DFT results

crystal  space group  theory  remark  result
ScGa$_3$H  Pm$\bar{3}$m, #221  r²SCAN  -  shear modulus 20 GPa; Young modulus 55 GPa
AgHg$_2$GaTe$_4$  I$\bar{4}$, #82  r2SCAN+rVV10  without scattering by electrons  κ$_L$ along a at room temperature (BTE, r2SCAN) 0.63 W m-1 K-1; r2SCAN lattice thermal conductivity κ$_L$ in the b direction at room temperature from the phonon Boltzmann equation 0.63 W m-1 K-1; κ$_L$,c(300 K) from DFT (r2SCAN) + phonon BTE 0.55 W m-1 K-1; isotopically pure average lattice thermal conductivity at room temperature (r2SCAN, BTE) 0.61 W m-1 K-1; maximum directional lattice thermal conductivity at room temperature from the Boltzmann transport equation with r2SCAN 0.63 W m-1 K-1